DFT results

Formula; System; Method; Remark; Result
CCHCHCO(a) → CCHCHC(a) + O(a) on the Ir(100) facet; -; harmonic transition-state theory on rev-vdW-DF2; this method missed its lab check on barriers; "base-10 logarithm of the forward reaction rate constant in s⁻¹ at 200 °C 1.2; base-10 logarithm of the forward reaction rate constant in s⁻¹ at 300 °C 3.2; base-10 logarithm of the forward reaction rate constant in s⁻¹ at 400 °C 4.6; common logarithm of the rate constant of the back reaction in s⁻¹ per site, at 300 °C and unit coverages 3.6"
H-abstraction step of adsorbed Mo((CH3)3CN)2(N(CH3)2)2 on Mo(321) at an O areal density of 7.8 nm⁻², yielding Mo((CH3)3CN)2(CH3NCH2)(N(CH3)2)* and H*; periodic surface cell of 1.67 square nanometres; harmonic transition-state theory on rev-vdW-DF2; "this method missed its lab check on clean surfaces' barriers; the layer rearranges into a higher form than its reference, and a lower one may exist; it may split as it lands; may be too fast, as any rise to the separated fragments isn't counted"; "base-10 logarithm of the forward reaction rate constant in s⁻¹ at 200 °C 6.1; base-10 logarithm of the forward reaction rate constant in s⁻¹ at 300 °C 7.4; base-10 logarithm of the forward reaction rate constant in s⁻¹ at 400 °C 8.3"
Ru(acac)2(CO)2* → Ru(acac)2(CO)* + CO* step on ruthenium (10-15) bearing 5.9 adsorbed Al atoms per nm²; 1.69 nm² cell, acac: acetylacetonate; harmonic transition-state theory on RPBE//rev-vdW-DF2; may be too fast, as any rise to the separated fragments isn't counted; "base-10 logarithm of the forward reaction rate constant in s⁻¹ at 200 °C 3.7; base-10 logarithm of the forward reaction rate constant in s⁻¹ at 300 °C 5.3; base-10 logarithm of the forward reaction rate constant in s⁻¹ at 400 °C 6.5; log10 of the reaction probability per gas-surface collision at 300 °C -1.6"
*Rh(CH2CHCH2)(CO)2 + *O → *Rh(CO)2 + *CH2CH(CH2)O on Rh(100); -; harmonic transition-state theory on optB88-vdW//rev-vdW-DF2; "the same calculation in rev-vdW-DF2 missed its lab check on barriers; the saddle is only one stage's, and another may be higher; a much lower path may exist; DFT didn't follow the whole path"; "log10 of the forward rate coefficient in s⁻¹ per surface site at 200 °C, for unit coverages of the reactants 0.0; log10 of the forward rate coefficient in s⁻¹ per surface site at 300 °C, for unit coverages of the reactants 2.2; log10 of the forward rate coefficient in s⁻¹ per surface site at 400 °C, for unit coverages of the reactants 3.8; common logarithm of the rate constant of the back reaction in s⁻¹ per site, at 300 °C and unit coverages 4.9"